Computed values

Calculations on wurtzite-type ZnO with magnesium substituted on 16.7% of the cation sites ((0001) film at -3% biaxial strain, one quasi-random Zn40Mg8O48 cell, single domain) with r2SCAN+rVV10 (remark: this method missed its lab check) yield a piezoelectric strain coefficient d33,f of a clamped thin film, normal to the film plane of 3.62 pm/V.